{"compound": "clean, 2×1-reconstructed (001) face of silicon", "system": "band of the Ge-H stretch of GeH bonded to B, Ge and two Si (one mode per cell) at the reacting site after the step BH3(g) → BH2* + H* (at the two atoms of one dimer (bare Ge and bare Ge)), 2.4 nm² surface cell", "method": "rev-vdW-DF2", "remark": "the product may have lower forms", "mean length of the bonds involved in the stretch [angstrom]": 1.566}
{"compound": "amorphous SiO2 surface carrying 4.1 × 10¹⁴ OH/cm²", "system": "band of the Hf-N stretch of N bonded to two C and Hf (mixed with the skeletal bend at N bonded to two C and Hf; the lower in wavenumber of 2 such; one mode per cell) at the reacting site before the step O-H* + O-Hf(C5H5)(NMe2)2* → (O)2Hf(C5H5)(NMe2)* + HNMe2 (earlier: HfCp(NMe2)3 binds at O-H and loses NMe2 as HNMe2), 1.5 nm² surface cell", "method": "r2SCAN+rVV10", "remark": "one small patch, and a learned potential made the glass", "mean length of the bonds involved in the stretch [angstrom]": 2.083, "longitudinal interatomic force constant (Cartesian IFC) of the bond [eV/Å²]": 13.3, "contribution of the assigned motion to the band [%]": 40}
{"compound": "clean β-Si3N4(0001) surface", "system": "band of the antisymmetric C-H stretch of CH3 bonded to C (6 modes per cell) at the reacting site after the step Hf(NEtMe)4 → Hf(NEtMe)3* + NEtMe*, 1.5 nm² surface cell", "method": "rev-vdW-DF2", "remark": "the product may have lower forms", "mean length of the bonds involved in the stretch [angstrom]": 1.102}
{"compound": "clean Si0.5Ge0.5(001)-2×1", "system": "band of the symmetric Si-H stretch of SiH3 bonded to Si (one mode per cell) at the reacting site after the step SiH4(g) → SiH3* + H* (at the two atoms of one dimer (bare Si and bare Si)), 2.5 nm² surface cell", "method": "DFT (PBEsol)", "remark": "the product may have lower forms", "mean length of the bonds involved in the stretch [angstrom]": 1.501}